First-principles data

1. Ba3PbCu4Te8 [I4mm]: MACE-MPA-0 (machine-learned potential) (remark: doubtful: the cell and its end members may not have kept one structure) ΔH_mix relative to BaCuTe2 (P4/nmm) and PbCuTe2 (P4/nmm) -2.121 meV per atom
2. BaPb3Cu4Te8 [I4mm]: GGA-PBEsol (remark: doubtful: the cell and its end members may not have kept one structure) ΔH_mix relative to BaCuTe2 (P4/nmm) and PbCuTe2 (P4/nmm) -3.434 meV per atom